DFT results

transition-state theory with Eckart tunneling on PW6B95-D3(BJ)//ωB97X-D3(BJ) run on the gas-phase protolysis GeCl4 + PH3 → GeCl3PH2 + HCl (remark: the same calculation in ωB97M-V missed its lab check on rates) finished: log10 of the rate constant in cm³ molecule⁻¹ s⁻¹ (100 °C, high-pressure limit) = -32.5, log10 of the rate constant in cm³ molecule⁻¹ s⁻¹ (200 °C, high-pressure limit) = -28.4, log10 of the rate constant in cm³ molecule⁻¹ s⁻¹ (300 °C, high-pressure limit) = -25.6, log10 of the rate constant in cm³ molecule⁻¹ s⁻¹ (400 °C, high-pressure limit) = -23.6
r2SCAN on HSE06 geometries run on rutile germanium dioxide, yttrium incorporated on the germanium sublattice (Y_Ge), charge +1, spin 1, about C2v symmetry, nucleus: Ge with 6 O at 1.79 to 1.94 Å, 1.94 Å from the atom with the most spin, mean of 2 alike (remark: the isotropic part lacks core polarization) finished: isotropic ⁷³Ge hyperfine coupling a = 4.04 MHz, axial ⁷³Ge hyperfine coupling b (A∥ = a + 2b) = 0.11 MHz
r2SCAN meta-GGA run on amorphous InGaZnO_x (In/Ga/Zn molar ratio 2/3/1), In atom (bonded to 5 O and 1 H; to 6 O without the defect; 1.92 Å from the defect) at interstitial H (charge -1; as H on metal; nearest metals In at 1.9 Å, In at 1.9 Å, In at 2.8 Å, Ga at 3.0 Å and Ga at 3.1 Å) (remark: not checked against measurements; a learned potential made the glass; usually not the lowest form at this charge; includes a lasting rearrangement of the glass; without the cell's charged background, about 0.2 eV higher per unit of positive charge; with the core hole its sign may differ) finished: initial-state In 1s binding-energy shift (relative to its element's mean in the defect-free film) = -0.21 eV, initial-state In 1s binding-energy shift (relative to the same atom without the defect) = -0.22 eV
rev-vdW-DF2//r2SCAN+rVV10 run on fluorinated rutile SnO2 (110) facet with 9.3 × 10¹⁴ F atoms/cm², reaction Sn* + 4 F* + SiI4(g) → Sn vacancy + SnF3I(g) + SiFI3(g) at a top Sn atom (originally bonded to 5 O and 1 F), lateral cell area of 1.29 nm² (remark: r2SCAN+rVV10 missed its lab check on which materials etch; sensitive to the slab's thickness) finished: overall reaction energy per atom removed = 3.43 eV
r2SCAN+rVV10 run on monoclinic-phase HfO2 (P21/c) with 6.25% of anion sites occupied by S, σ = 0, Hf32O60S4 supercell finished: mean Born effective charge of Hf = 5.18 e, mean Born effective charge of O = -2.63 e, mean Born effective charge of S = -1.98 e
r2SCAN meta-GGA run on cubic nickel disilicide (Fm-3m, no. 225), hafnium incorporated on the silicon sublattice (Hf_Si) (remark: not checked against measurements) finished: solution energy (against bulk Hf and bulk Si) = 0.15 eV
DFT (PBEsol) run on O diffusion along the coincidence interface of Cu(111) with N-terminated wurtzite AlN(000-1), domain-matched at 13:9 surface unit cells, 13.9° twist, AlN carrying strains of -2.2% and -2.2% (remark: the same calculation in r2SCAN missed its lab check; an idealized interface; the cell's two interfaces act on each other across the thin layer) finished: energy of the substitutional O above the most stable state of O there = 0.34 eV
r2SCAN molecular dynamics run on F-passivated 2×1 Si(100) surface with each dimer atom capped by a single F, one impact of a neutral 25 eV Cl atom, polar angle 0°, aim 0.1 Å from highest Si, trajectory clearing F at 1.5 Å above the top by 0.59 Å and Si at the top by 0.10 Å, T_slab = 0 K, depth origin at the host's highest atom, positive downward (remark: one trajectory, not a mean) finished: kinetic energy of the slab (at 0.8 fs) = 0.00 eV, kinetic energy of the slab (at 6.2 fs) = 0.00 eV, kinetic energy of the slab (at 11.6 fs) = 0.01 eV, kinetic energy of the slab (at 17.3 fs) = 0.66 eV, kinetic energy of the slab (at 21 fs) = 3.51 eV, kinetic energy of the slab (at 25.3 fs) = 10.36 eV
r2SCAN meta-GGA run on amorphous Ga-Zn oxide (Ga:Zn = 2:1), O atom (bonded to 2 Ga and 1 Zn; 3.09 Å from the defect) at an O vacancy (charge +2; the missing O was bonded to 2 Ga and 2 Zn; nearest metals Ga at 2.1 Å, Zn at 2.2 Å, Ga at 2.4 Å, Ga at 3.5 Å and Zn at 3.5 Å) (remark: such values missed their lab check; a learned potential made the glass; includes a lasting rearrangement of the glass; the sign means little, as η is near 1) finished: quadrupole coupling C_Q of ¹⁷O = -4.75 MHz, field-gradient asymmetry η = 0.95
harmonic transition-state theory on optB88-vdW//rev-vdW-DF2 run on reaction Mo(EtCp)* → Mo* + (EtCp)* on Mo(110) (remark: the same calculation in rev-vdW-DF2 missed its lab check on barriers; an adsorbate's ring lies on the surface, and has nearly left its metal) finished: log10 of the forward rate constant in s⁻¹ (200 °C) = 10.6, log10 of the forward rate constant in s⁻¹ (300 °C) = 11.0, log10 of the forward rate constant in s⁻¹ (400 °C) = 11.3
ωB97X-D3(BJ) run on gas-phase ligand exchange SiH2I2 + Al(N(CH3)2)3 → SiH2IN(CH3)2 + Al(N(CH3)2)2I finished: activation entropy at 298 K and 1 bar (from separated reactants, singlet path) = -182.3 J/(mol K), zero-point contribution to the activation enthalpy (from separated reactants, singlet path) = 2.1 kJ/mol
r2SCAN meta-GGA run on non-crystalline Ga2O3, O atom (bonded to 3 Ga; 2.73 Å from the defect) at an O vacancy (charge 0; the missing O was bonded to 3 Ga; nearest metals Ga at 1.4 Å, Ga at 1.5 Å, Ga at 2.3 Å, Ga at 3.3 Å and Ga at 3.3 Å) (remark: such values missed their lab check; a learned potential made the glass) finished: quadrupole coupling C_Q of ¹⁷O = 6.38 MHz, field-gradient asymmetry η = 0.10
rev-vdW-DF2//r2SCAN+rVV10 run on β-ZrF4 (100) facet, ligand transfer F* + Ga(NMe2)3 → NMe2* + GaF(NMe2)2, which hands NMe2 to a top Zr atom (originally bonded to 6 F), lateral cell area of 1.54 nm² (remark: not checked against measurements) finished: adsorption energy before reaction (negative if bound) = -1.52 eV, reaction energy (from the separated reactants to the separated products) = -0.05 eV, reaction energy (from the separated reactants to the adsorbed products, before desorption) = -0.99 eV, desorption energy of the gaseous product = 0.94 eV
r2SCAN+rVV10 run on single W adatom on bare CoSi2(111), ending in a Si-Co-Si trilayer finished: distance to the nearest Co atom (at the easiest hop's saddle) = 2.16 Å, height above the clean surface's outermost atom (at the easiest hop's saddle) = 1.30 Å, Bader charge (at the easiest hop's saddle) = 0.23 e, magnitude of its Hirshfeld spin moment (at the easiest hop's saddle) = 1.40 μB
DD-RSH-CAM run on monoclinic arsenic triselenide (C2/m, no. 12), palladium incorporated on the arsenic sublattice (Pd_As), 4i lattice site, nearest-neighbour shell of 3 Se atoms, mean separation 2.47 Å (remark: less sure for a partly filled d or f shell; a charge may not be stable; this method missed its lab check) finished: transition level above valence band (-2/-3) = 0.81 eV, transition level below conduction band (-2/-3) = 0.13 eV
ωB97M-V//ωB97X-D3(BJ) run on reaction SeH(NiPr2)(g) + e⁻ → SeH⁻(g) + NiPr2(g) (remark: not checked against measurements) finished: thermochemical threshold energy at 0 K = -0.18 eV